Computed values

PET-OMat-S (machine-learned potential) gives neutral P on the As site (site 1 of 5) in In₆PAs₅ (#1) (24-atom host supercell, chemical potentials taken from the elemental phases) a formation energy E_f of 0.0 eV. GGA-PBEsol gives a (110)-oriented surface of B1 lanthanum monotelluride (13.6 Å thin film) a surface energy γ of 0.8 J m⁻². GGA-PBEsol predicts that the (110) surface of TiTaSi4 (F222) (8.3 Å film) has an electronic density of states near the Fermi level (within about 0.2 eV) of 0.574 states/eV per atom. r2SCAN meta-GGA predicts that a (101̄0)-oriented surface of eta-MgZn₂ (4.5 Å thin film) (remark: doubtful) has a WF of 3.8 eV. GGA-PBE gives the (100) surface of MnP-type NiSi (Pnma) (7.8 Å film) a mean nearest-neighbor separation of 2.285 Å, a film thickness measured between the outermost atomic centers of 6.856 Å and a shortest nearest-neighbor distance of 2.247 Å. GGA-PBEsol gives O substituting for P (next to 3 Al and 1 Ga) in GaAlP2 (P3m1) (1 in 18) a substitution energy E_sub of -1.8 eV. PW91+U predicts that a neutral Mn vacancy (site 2 of 2) in manganese chromite (#216) (28-site supercell) has a net spin magnetic moment per cell of 27 Bohr magnetons and a largest on-site spin moment of 4.507 Bohr magnetons. GGA-PBE gives a (101̄0)-oriented surface of C14 W₂Ni₃Si (4.1 Å thin film) a WF of 4.5 eV.